rhombohedral diantimony tritelluride, interstitial Ta atom (Ta_{i})
functional: r²SCAN+rVV10
remark: the spin is unsure; a lower state may be missing
unpaired-spin count for q = +3: 0.0
unpaired-spin count for q = +2: 1
unpaired-spin count for q = 0: 1
unpaired-spin count for q = -1: 0.0
local magnetic moment on the Ta atom in charge state +2, within its PAW sphere: 0.33 μB
local magnetic moment on the Ta atom in charge state 0, within its PAW sphere: 0.38 μB

C diffusion into the Ru(0001) surface, 1.7 C atoms/nm², from its most stable site on the surface to that up to 2.15 Å deep
functional: r²SCAN+rVV10 on rescaled rev-vdW-DF2 geometries
overall activation barrier E_a (not ZPE-corrected): 1.69 eV

hydroxylated monoclinic ZrO2(-111) surface (4.5 bridging OH/nm²), surface O atom (bonded to 2 H and Zr; donating an H bond to S; 0.4 Å above the adsorbate-free surface's top heavy atom) beside reacted PhSH (split into C6H5S (on Zr) and H (on O)), coverage 0.75 per nm²
functional: HSE06 ΔSCF on r²SCAN+rVV10 geometries
remark: its lab check passed, but had no case like this; other products may be lower
O 1s BE (vs. E_vac of the adsorbate-free surface, one-point calibration to experiment): 537.91 eV
E_B(O 1s) − E_B(substrate O 1s): 3.28 eV

amorphous In-Ga-Zn oxide (In:Ga:Zn = 2:2:1), O atom (bonded to 3 In and 1 Zn; 2.90 Å from the defect) at interstitial H (charge -1; as a hydroxyl; nearest metals Zn at 2.5 Å, In at 2.7 Å, Zn at 2.7 Å, In at 3.0 Å and Ga at 3.1 Å)
functional: r2SCAN
remark: such values missed their lab check; a learned potential made the glass; metals trap two of the electrons, and in HSE06 such forms are almost never as stable as charge +1
¹⁷O C_Q: 1.68 MHz
η_Q: 0.54